First-principles data

We ran r2SCAN molecular dynamics on one impact of a neutral 6.8 eV Xe atom on bare Pt(111) (incident at 45° from the normal, on a line that passes 1.69 Å from Pt at the top and 0.41 Å from Pt at the top, slab at 0 K, depths below the host's highest atom, negative above it) (remark: one trajectory, not a mean) and found that its kinetic energy of the projectile (at 1.3 fs) is 6.86 eV, its kinetic energy of the projectile (at 24 fs) is 6.91 eV, its kinetic energy of the projectile (at 44.4 fs) is 6.92 eV, its kinetic energy of the projectile (at 64.8 fs) is 6.82 eV, its kinetic energy of the projectile (at 85.6 fs) is 6.13 eV and its kinetic energy of the projectile (at 104 fs) is 4.36 eV.

We ran r2SCAN molecular dynamics on one impact of a neutral 5 eV Cl atom on single-layer MoS₂ (incidence ⊥ surface, two top-layer S atoms 1.44 and 1.89 Å off the incident axis, slab T = 0 K, depth from the top host atom (+ below, − above)) (remark: one trajectory, not a mean) and found that its kinetic energy of the projectile (at 89.7 fs) is 1.96 eV, its kinetic energy of the projectile (at 108.2 fs) is 2.14 eV, its kinetic energy of the projectile (at 127.2 fs) is 1.89 eV and its kinetic energy of the projectile (at 147.3 fs) is 1.74 eV.

When one impact of a neutral 8 eV He atom on clean W(100) surface (normally incident, aimed 1.36 Å from a top-layer W atom and 1.23 Å from one 1.5 Å deep, substrate temperature 0 K, depths relative to the highest substrate atom, negative above it) is calculated with r2SCAN molecular dynamics (remark: one trajectory, not a mean), the kinetic energy of the projectile (at 0.7 fs) is 7.97 eV, the kinetic energy of the projectile (at 4 fs) is 7.88 eV, the kinetic energy of the projectile (at 7.3 fs) is 7.63 eV, the kinetic energy of the projectile (at 10.8 fs) is 6.91 eV, the kinetic energy of the projectile (at 14.6 fs) is 4.73 eV and the kinetic energy of the projectile (at 19.1 fs) is 3.99 eV.

We ran r2SCAN molecular dynamics on one impact of a neutral 14 eV Ar atom on graphite(0001) surface (polar angle of incidence 60°, impact parameters of 1.80 Å and 0.95 Å with respect to two first-layer C atoms, surface temperature 0 K, depth counted downward from the top host atom) (remark: one trajectory, not a mean) and found that its kinetic energy of the projectile (at 49.2 fs) is 9.98 eV, its kinetic energy of the projectile (at 51.1 fs) is 9.75 eV, its kinetic energy of the projectile (at 70.2 fs) is 9.59 eV, its kinetic energy of the projectile (at 89.4 fs) is 9.60 eV, its kinetic energy of the projectile (at 108.4 fs) is 9.65 eV and its kinetic energy of the projectile (at 127.5 fs) is 9.64 eV.

We ran r2SCAN molecular dynamics on one impact of a neutral 25 eV Ar atom on fluorinated m-HfO₂(1̄11) slab with F coverage of 18.3 nm⁻² (incident along the normal, aimed at a point 0.1 Å from the highest atom, which is F, on a line that passes 0.08 Å from F 1.8 Å above the top and 0.69 Å from Hf at the top, slab at 0 K, depths below the host's highest atom, negative above it) (remark: the total energy wasn't well conserved; one trajectory, not a mean) and found that its kinetic energy of the projectile (at 1.2 fs) is 25.00 eV, its kinetic energy of the projectile (at 7.1 fs) is 24.85 eV, its kinetic energy of the projectile (at 13.1 fs) is 22.84 eV, its kinetic energy of the projectile (at 19.9 fs) is 10.86 eV, its kinetic energy of the projectile (at 21.6 fs) is 7.26 eV and its kinetic energy of the projectile (at 55.3 fs) is 0.37 eV.

We ran r2SCAN molecular dynamics on one impact of a neutral 25 eV Ar atom on Cl-terminated Si(100)-(2×1) (one Cl per dimer atom) (incident along the normal, on a line that passes 1.91 Å from Si 1.2 Å below the top and 0.14 Å from Si 2.5 Å below the top, slab at 0 K, depths below the host's highest atom, negative above it) (remark: one trajectory, not a mean) and found that its kinetic energy of the projectile (at 1.2 fs) is 25.04 eV, its kinetic energy of the projectile (at 7.1 fs) is 24.97 eV, its kinetic energy of the projectile (at 13 fs) is 24.62 eV, its kinetic energy of the projectile (at 19 fs) is 23.91 eV, its kinetic energy of the projectile (at 25.1 fs) is 23.44 eV and its kinetic energy of the projectile (at 31.2 fs) is 23.70 eV.

When one impact of a neutral 35 eV Ar atom on bare Cu(111) (incident along the normal, aimed at a point 0.1 Å from the highest Cu atom, on a line that passes 0.10 Å from Cu at the top and 1.36 Å from Cu 2.1 Å below the top, slab at 0 K, depths below the host's highest atom, negative above it) is calculated with r2SCAN molecular dynamics (remark: one trajectory, not a mean), the kinetic energy of the projectile (at 38.2 fs) is 3.32 eV, the kinetic energy of the projectile (at 54.9 fs) is 3.92 eV, the kinetic energy of the projectile (at 69.2 fs) is 4.04 eV, the kinetic energy of the projectile (at 83.9 fs) is 4.07 eV and the kinetic energy of the projectile (at 98.6 fs) is 4.07 eV.

We ran r2SCAN molecular dynamics on one impact of a neutral 25 eV Ar atom on Cl-terminated Si₀.₅Ge₀.₅(100)-(2×1) (one Cl per dimer atom) (incident along the normal, aimed at a point 0.1 Å from the middle of the widest gap between the top atoms, on a line that passes 1.85 Å from Ge 1.2 Å below the top and 0.23 Å from Ge 2.5 Å below the top, slab at 0 K, depths below the host's highest atom, negative above it) (remark: one trajectory, not a mean) and found that its kinetic energy of the projectile (at 37.1 fs) is 23.78 eV, its kinetic energy of the projectile (at 43.3 fs) is 21.30 eV, its kinetic energy of the projectile (at 57.2 fs) is 3.41 eV, its kinetic energy of the projectile (at 70.1 fs) is 1.10 eV, its kinetic energy of the projectile (at 129.8 fs) is 2.47 eV and its kinetic energy of the projectile (at 183.8 fs) is 2.42 eV.